Computed values

MgO (Fm-3m), K substitutional on Mg / DD-RSH-CAM / distance from the K atom to its nearest neighbour, O (charge +1): 2.22 Å / displacement of the K atom from the lattice site (charge +1): 0.03 Å
Aurivillius-phase SrBi2Ta2O9 (Cmc21), interstitial K / DD-RSH-CAM (remark: this charge state isn't settled) / distance from the K atom to its nearest neighbour, O (charge +1): 2.55 Å / distance from the K atom to its nearest neighbour, O (charge 0): 2.54 Å
YAG (Y3Al5O12), K substitutional on Al, on the 16a site with 6 O neighbours at a mean 1.92 Å / DD-RSH-CAM / distance from the K atom to its nearest neighbour, O (charge -1): 2.35 Å / displacement of the K atom from the lattice site (charge -1): 0.08 Å / distance from the K atom to its nearest neighbour, O (charge -2): 2.37 Å / displacement of the K atom from the lattice site (charge -2): 0.00 Å
wurtzite BeO (P63mc), K substitutional on Be / DD-RSH-CAM / distance from the K atom to its nearest neighbour, O (charge -1): 2.16 Å / displacement of the K atom from the lattice site (charge -1): 0.09 Å